DFT results

| formula | symmetry | case | theory | remark | result |
|---|---|---|---|---|---|
| Sc3Y2N5 | #166 | -1% axial strain in the [0001] direction | PBEsol | - | lattice parameter a 3.282 angstrom; lattice constant c 39.69 angstrom; volumetric mass density 5.150 g/cm3; average nearest-neighbour interatomic distance 2.293 angstrom; minimum distance from N to its nearest neighbors 2.273 angstrom; maximum first-shell N–neighbour separation r_max 2.367 angstrom |
| Ga2In4As3Sb3 | #156 | - | PET-MAD-S 1.6 (machine-learned potential) | without LO-TO splitting | highest phonon wavenumber at q = 0 (without LO–TO splitting) 251 cm⁻¹ |
| Ti2N2O | #36 | -3% equibiaxial strain in (100), other strain components zero | PBE0 | - | computed Eg 4.1 eV |
| dinickel boride (Ni2B) | #140 | - | PBE | - | DOS within ~0.2 eV of EF 0.587 states/eV per atom |
| hafnium silicate (HfSiO4) | #65 | uniaxially strained by +1.5% along [001], zero transverse strain | PET-OMat-S (machine-learned potential) | - | lowest zone-center optical phonon frequency (negative if imaginary) 148.6 cm⁻¹ |
| ZnCdS2 | #156 | - | PBEsol | - | hole effective mass (harmonic mean over directions) 0.383 m_e; polycrystalline shear modulus in the Voigt-Reuss-Hill approximation 23.29 GPa; Hill-averaged Young's modulus 62.64 GPa; c11 95.55 GPa; c12 51.70 GPa |
| normal spinel magnesium orthostannate | #227 | - | PBEsol | - | lowest zone-center optical phonon frequency (negative if imaginary) 145.4 cm⁻¹; mean high-frequency relative permittivity 3.867; long-wavelength refractive index n∞ averaged over polarisation directions 1.966; birefringence Δn (ne − no) 0.000 |
| niobium phosphide (NbP) | #109 | - | PBE | - | V/N 16 A^3/atom |